First-principles data

Calculations on Au4Ge4BiSb3 (#156) with rev-vdW-DF2 (remark: doubtful: it includes the strain energy of another functional's geometry) yield a mixing energy relative to AuGeBi and AuGeSb in the P3m1 structure of 2.555 meV per atom.